Calculated properties

Within DFT-r2SCAN, a (100)-oriented surface of Pt3 Sc2 Si5 in Cmc2_1 is found to have a surface energy of 1.27 J/m2.

Within r²SCAN+rVV10, a (100)-oriented surface of Bi1 In1 Se1 in Pnma is found to have a semilocal ionisation energy of 5.83 eV and a semilocal electron affinity of 4.99 eV.

The (102) surface of Cu7AuP8N16 in I-4 was studied in DFT-r2SCAN (remark: may be polar), where its surface energy equals 1.46 J/m2.

Neutral V_O in lead manganite (PbMnO3) in C2/c was studied in DFT-r2SCAN, where its change of the net moment by a vacancy equals 0.00 μB.